Within HSE06, Ge on Al's site next to interstitial H in wurtzite AlN (P63mc) (charge -1, spin 1/2, about Cs symmetry, nucleus: Al with 4 N at 1.84 to 1.91 Å, 3.3 Å from the atom with the most spin, mean of 2 alike) (remark: this charge is never the stable one) is found to have a ²⁷Al quadrupolar coupling constant of -4.98 MHz, an EFG asymmetry (Vxx − Vyy)/Vzz of 0.49, an atomic spin population (Voronoi partitioning) of 0.003 electrons, a s contribution to the site's PAW-sphere spin magnetisation of -0.001 electrons and an atomic d spin population ρd (PAW sphere) of 0.001 electrons.
An Y-on-Al substitution next to a Zn-on-Al substitution in α-alumina (#167) (charge +1, spin 1, about C1 symmetry, nucleus: Al with 6 O at 1.83 to 2.01 Å, 1.89 Å from the atom with the most spin) was studied in HSE06, where its ²⁷Al quadrupolar coupling constant equals -2.81 MHz, its EFG asymmetry (Vxx − Vyy)/Vzz equals 0.27, its atomic spin population (Voronoi partitioning) equals -0.008 electrons, its s contribution to the site's PAW-sphere spin magnetisation equals -0.003 electrons, its spin-up minus spin-down p occupation in the atom's PAW sphere equals -0.005 electrons and its atomic d spin population ρd (PAW sphere) equals -0.001 electrons.